With LAK on r2SCAN geometries, we obtain for a Zn atom (bonded to 4 O; to 5 O without the defect; 2.64 Å from the defect) at interstitial H (charge -1; as H on metal; nearest metals In at 1.8 Å, In at 1.9 Å, Zn at 2.6 Å, In at 3.2 Å and Zn at 3.5 Å) in indium zinc oxide (amorphous, 2 In per 1 Zn) (remark: such values missed their lab check; a learned potential made the glass; usually not the lowest form at this charge) a nuclear quadrupole coupling constant C_Q of ⁶⁷Zn of 22.4 MHz. Calculations on a Pd interstitial defect in AsGeSe in Pnna with DD-RSH-CAM (remark: a lower state may be missing; a further charge may be stable; this method missed its lab check) yield a q_max (stable charge states) of 2 e and a lowest stable net charge of 0.00 e. With DFT-HSE06, we obtain for a Pb substitutional on Sb in BiSbTe3 in P2/m (ordered compound, μ_i set to the pure elements) (remark: an unsure finite-size correction; not checked against measurements) a defect formation energy at mid-gap of -0.64 eV, an energetically most favorable charge state, Fermi level halfway between VBM and CBM of -1 e and a ΔE_f(q = -1) with the Fermi energy at the VBM of -0.32 eV. With ωB97M-V/SMD//B3LYP-D4, we obtain for the wet-etch step in which aqueous HF2⁻ with NH4⁺ cleaves the Ge-Ge bond of GeH2(OH)-GeH3 (cluster model of Ge) (adduct-free direct pathway, 1 M etchant as a preformed complex, 3 added explicit waters) (remark: this method missed its lab check) a relative Gibbs energy of the pre-reactive complex (25 °C, separated reactants as zero) of 25.6 kJ mol⁻¹, a ΔG_TS1 relative to infinitely separated reactants (Ge-F made, Ge-Ge broken, 2 H transferred), 25 °C of 131.3 kJ mol⁻¹, a Gibbs free energy of the intermediate (bond cleaved, new group on the central atom) relative to the separated reactants at 25 °C of 121.3 kJ mol⁻¹, a ΔG‡(TS2, H transfer) measured from the separated reactants at 25 °C of 123.7 kJ mol⁻¹ and a Gibbs free energy change from the separated reactants to the product complex at 25 °C of -4.2 kJ mol⁻¹. Calculations on the binding of C2H6O2 to aqueous [Ge(OH)5]⁻, giving [Ge(C2H4O2)(OH)3]⁻ with release of 2 H2O (ligand, in any protonation state: ethylene glycol) with r2SCAN-D4/SMD//B3LYP-D4 with no outer waters (remark: not checked against measurements, and ωB97M-V/SMD's mean absolute error on binding constants is 9.3 log units) yield a logarithm of the equilibrium constant (log_10 K) at 25 °C of 3.0. Calculations on wurtzite GaN alloyed with Sr and Ti at 25% and 25% of the cation sites, respectively (fully relaxed, single Ga24Sr12Ti12N48 SQS) with DFT (LDA) (remark: not checked against measurements) yield a static k value perpendicular to the c-axis at fixed strain of 13.59 and a static relative permittivity ε_r along c at constant strain of 15.91. With HSE06 on r2SCAN geometries, we obtain for an O atom (bonded to 2 In and 2 Zn; 3.11 Å from the defect) at interstitial H (charge -1; as H on metal; nearest metals Zn at 1.6 Å, In at 1.9 Å, Zn at 2.2 Å, Zn at 3.1 Å and In at 3.2 Å) in amorphous In-Zn oxide (In:Zn = 1:5) (remark: such values missed their lab check; a learned potential made the glass; usually not the lowest form at this charge; includes a lasting rearrangement of the glass) a C_Q(¹⁷O) of 2.32 MHz. Calculations on an F atom (in F4W; bonded to W; one of 3 alike) of the adsorbed product of the step WF5* → WF4* + F* (earlier: WF6 dissociates at its bond to F) on clean (10-10) surface of wurtzite ZnO (surface coverage 0.75 nm⁻²) with PBEsol ΔSCF on r2SCAN+rVV10 geometries (remark: not checked against measurements; the product may have lower forms; less sure, as electrons probably drifted into a level that the hole pulls down) yield a F 1s core-level shift (CLS) from the line of F bound to W in gas-phase WF6 of -2.94 eV. With PBEsol ΔSCF on r2SCAN+rVV10 geometries, we obtain for a C atom (bonded to 3 H and N; one of 8 alike) of intact adsorbed Zr(NMe2)4 on bare Cu(111) (coverage 0.67 per nm²) (remark: its lab check passed, but had no case like this) a C 1s core-level binding energy relative to E_F (calibrated against one experimental peak) of 285.46 eV. With r2SCAN on r2SCAN+rVV10 geometries, we obtain for a Xe atom (bonded to 2 F) of intact adsorbed XeF2 on pristine (101) facet of anatase TiO2 (surface coverage 0.86 nm⁻²) (remark: at best metastable, as a reacted form is lower; less sure, as electrons probably drifted into a level that the hole pulls down) a Bader charge on Xe in the core-hole state, including the charge of the hole of 1.54 e and an adsorbate Bader electron gain in the core-hole state (overstates charge transfer) of 0.44. Calculations on La impurity in Al in Fm-3m with DFT-r2SCAN (remark: this method missed its lab check on differences between solutes) yield a Q_vac (equilibrium, from the most stable site) of 0.84 eV. With RPBE, we obtain for diffusion of Co along the (11-21)[1-100] symmetric tilt GB in hcp Ru (remark: the same calculation in r2SCAN missed its lab check) a segregation energy, E_seg, with respect to the most stable bulk site in Ru (negative for attraction) of -0.24 eV. Calculations on HCOOH* → HCO* + OH* on CO-precovered Ir(211) (9.1 CO/nm²) (simulation cell of 1.09 nm² in the surface plane) with r2SCAN+rVV10//rev-vdW-DF2 (remark: not checked against measurements) yield a reaction energy with each species adsorbed separately of 0.50 eV. Calculations on a C substitutional on Al in Al3As4In in P-43m (ordered alloy) with DFT-HSE06 (remark: this method missed its lab check) yield an E(+/0) - E_VBM of 1.38 eV, an E_CBM - E(+/0) of 0.77 eV, an E(0/-) - E_VBM of 1.68 eV and an E_CBM - E(0/-) of 0.47 eV. With r2SCAN + T-matrix and Boltzmann transport, we obtain for a P interstitial defect in diamond-cubic Ge (q = -1, no scattering by free electrons or holes) (remark: this method missed its lab check on dopants that give free carriers; rough, as its electronic state depends on the k-points; rough, as an atom is too loosely held to be harmonic; sensitive to a small gap between the defect's levels) a κ_ph (T = 300 K, n_def = 1 × 10¹⁷ cm⁻³) of 60.3 W/m-K, a κ_lat(300 K) at a defect concentration of 1×10¹⁸ cm⁻³ of 59.4 W/m-K, a phonon thermal conductivity at room temperature and a defect density of 1 × 10¹⁹ cm⁻³ of 53.2 W/m-K, a phononic thermal conductivity at room temperature with 1 × 10²⁰ defects per cubic centimeter of 34.7 W/m-K and a lattice thermal conductivity κ_L (300 K, 1e21 defects/cm³) of 14.5 W/m-K. Calculations on an isolated [100] wire in vacuum, 1.15 nm in diameter, of Al2Pt in Fm-3m (36 atoms/cell, cell formula Al24Pt12) with DFT-r2SCAN (remark: partly reconstructed from the ideal cut) yield a mean bond-length relaxation (d_relaxed − d_ideal)/d_ideal from the ideal cut of -1.4 % and a maximum transverse internuclear separation d_max in the wire of 11.4 Å. With CCSD(T)//ωB97X-D3(BJ), we obtain for the gas-phase dissociative ionization e⁻ + Zn(Me-amd) → Zn + Me-amd⁺ (rearranged) + 2 e⁻ (Me-amd: N,N'-dimethylacetamidinato) (remark: not checked against measurements) a thermodynamic threshold (T = 0 K) of 9.64 eV. With DFT-r2SCAN, we obtain for Ru on Al's site in Ga7AlAs8 in F-43m (an ordered alloy) a d_NN(Ru–As) at q = +1 of 2.38 Å, an off-center displacement of Ru (charge state +1) of 0.04 Å, a d_NN(Ru–As) at q = 0 of 2.38 Å and an off-center displacement of Ru (charge state 0) of 0.03 Å. With DFT-r2SCAN, we obtain for vanadium diffusion by exchange with a vacancy in NTi2 in P4_2/mnm (Ti-site species + V_Ti pair, chemical-potential range cut off by elemental precipitation or spontaneous vacancies, stability against other compounds not imposed) (remark: this method missed its lab check; diffusion in real samples may be far faster) an activation energy of diffusion with equilibrium vacancies, Ti-rich of 6.44 eV and an activation energy of diffusion with equilibrium vacancies, N-rich of 4.24 eV. With ωB97M-V/SMD//B3LYP-D4, we obtain for the H3O⁺-assisted aqueous reaction of HF with the low-k SiOCH model cluster Si(OSiH3)2(OH)-CH3 that breaks the Si–C bond (3 extra explicit H2O, [preassociated etchant] = 1 M, associative mechanism) (remark: this method missed its lab check) an electronic energy of the pre-reaction complex with respect to the separated reactants of -40.0 kJ mol⁻¹, an electronic energy of the first transition state (Si–F bond formation with 3 hydrogen transfers) with respect to the isolated reactants of 1.7 kJ mol⁻¹, an electronic energy of the adduct intermediate relative to the separated reactants of -42.4 kJ mol⁻¹, a ΔE‡_elec (separated reactants → TS2, Si–C bond rupture, 2 × H transfer) of 102.5 kJ mol⁻¹ and an electronic energy of the product complex relative to the isolated reactants of -149.1 kJ mol⁻¹. Calculations on the etch step (*N)2SiF2 + H2O(g) → (*N)SiF2(OH) + *NH (H2O breaking the Si-N back bond; once the site has reacted with 1 HF) on β-Si3N4(10-10) with 4.5 × 10¹⁴ NH2/cm² and 4.5 × 10¹⁴ NH/cm² (periodic slab with a lateral area of 1.32 nm²) with rev-vdW-DF2//r2SCAN+rVV10 (remark: not checked against measurements; other bonds change too) yield a reaction energy from separated reactants to product at the most favorable site found of -0.68 eV. With LAK on r2SCAN geometries, we obtain for a Zn atom (bonded to 4 O; 2.54 Å from the defect) at interstitial H (charge -1; as a hydroxyl; nearest metals Ga at 2.5 Å, Zn at 2.5 Å, In at 3.0 Å, In at 3.0 Å and Ga at 3.0 Å) in a-InGaZnO (In:Ga:Zn = 1:3:6) (remark: such values missed their lab check; a learned potential made the glass; it may ionize in a larger cell; metals trap two of the electrons, and in HSE06 such forms are almost never as stable as charge +1) a nuclear quadrupole coupling constant C_Q of ⁶⁷Zn of -23.4 MHz. Calculations on a surface Ta atom (bonded to H and 10 Ta, and to 2 C of the adsorbate; 0.1 Å above the adsorbate-free surface's top heavy atom) beside intact adsorbed acetylacetone (enol) on adsorbate-free Ta(110) (surface coverage 0.81 nm⁻²) with r2SCAN+rVV10 yield a tantalum–hydrogen bond length of 2.22 Å, a minimum Ta–Ta bond length of 2.82 Å, a longest Ta–Ta bond length of 3.51 Å, a shortest Ta–C_ads bond distance of 2.23 Å and a largest Ta(surface)–C(adsorbate) bond distance of 2.55 Å. Calculations on the removal of one surface atom as Zr(g) on ZrN(100) slab, initially bare, with S surface coverage of 14.3 atoms per square nanometre (lateral cell area of 0.84 nm²) with r2SCAN+rVV10 (remark: not checked against measurements; a rebuilt layer, which a real surface needn't reach; an upper bound; its electronic state is in doubt; the slab may be too thin) yield a minimum removal energy over the sites sampled, any ligands coming from the surface of 11.43 eV. With r2SCAN+rVV10, we obtain for the band of the Si-O stretch of O bonded to Ru and Si (one mode per cell) at the reacting site after the step O-Ru(C5H5)(CO)2* + H2O → O-Ru(OH)(CO)2* + CpH (earlier: RuCpEt(CO)2 binds at O-H and loses Et as C2H6) on low-cristobalite SiO2(101) (single-silanol coverage: 4.9 nm⁻²) (lateral cell size 1.6 nm²) (remark: the product may have lower forms) an average length of the stretching bonds of 1.598 Å, a bond-parallel Cartesian force constant k_∥ between the two bonded atoms of 29.5 eV/Å² and a relative contribution of the named vibration to the band of 50 %. With binary-encounter-Bethe (BEB) theory on G0W0 levels//ωB97X-D3(BJ), we obtain for gaseous SiH3(CH2tBu) (name: (neopentyl)silane) (remark: not checked against measurements) an electron ionization (EI) cross-section peak energy of 70 eV. Calculations on a Cu substitutional on La in hexagonal La2O3 (charge 0, atom: O with 1 Cu at 1.90 Å and 5 La at 2.67 to 3.25 Å, 1.9 Å from the defect) with DFT-r2SCAN yield an O Bader charge q (ground state) of -1.22 e and a change in O Bader charge relative to the perfect crystal of 0.22 e. Calculations on an O atom (bonded to 2 Ga and 2 Zn; 3.00 Å from the defect) at an O vacancy (charge 0; the missing O was bonded to 1 Ga and 2 Zn; nearest metals Zn at 1.6 Å, Zn at 1.6 Å, Ga at 1.6 Å, Zn at 3.2 Å and Zn at 3.4 Å) in amorphous Ga-Zn oxide (Ga:Zn = 1:5) with HSE06 on r2SCAN geometries (remark: such values missed their lab check; a learned potential made the glass; the sign means little, as η is near 1) yield a C_Q(¹⁷O) of 3.19 MHz. With LAK on r2SCAN geometries, we obtain for InP (F-43m) with Pb on 1.56% of the In sites (3.1×10²⁰ cm⁻³) (periodic array of neutral dopants, at the undoped r2SCAN+rVV10 lattice, no spin-orbit coupling) (remark: not checked against measurements; one dopant per cell can't show mixed charge states) a host-band free-carrier density normalised to the dopant density of 0.00. Calculations on the reaction Al(N(CH3)2)2(Cp)* → Al(N(CH3)2)2* + (Cp)* on Al-terminated D023-ZrAl3(110) with harmonic transition-state theory on RPBE//rev-vdW-DF2 yield a 200 °C forward rate constant, log10(k/s⁻¹) of 8.5, a 300 °C forward rate constant, log10(k/s⁻¹) of 9.3, a 400 °C forward rate constant, log10(k/s⁻¹) of 9.8, a log10 k_b (s⁻¹ per site, unit coverages) at 300 °C of 2.2 and a log10 of the reaction probability per gas-surface collision at 300 °C of -2.8. Calculations on the gas-phase dissociation AlCl2(iPr-amd)⁺ → AlCl(iPr-amd)⁺ + Cl (iPr-amd: N,N'-diisopropylacetamidinato) with ωB97M-V//ωB97X-D3(BJ) (remark: not checked against measurements) yield a 0 K dissociation energy of 2.67 eV. With DFT-HSE06, we obtain for Al on Si's site next to B on Si's site in diamond cubic Si in Fd-3m (net spin 1 μB at charge -1 and 0 μB at charge -2) (remark: the pair isn't bound at some charges; from an extrapolated curve; such barriers missed their lab check, and real ones can be far lower) a ΔE_b for e⁻ capture (Marcus), initial charge state -1 of 0.55 eV, a hole capture barrier E_b (classical, CCD, initial charge state q = -2) of 0.36 eV and a nonradiative hole capture barrier in the Marcus approximation, charge state -2 before capture of 0.18 eV.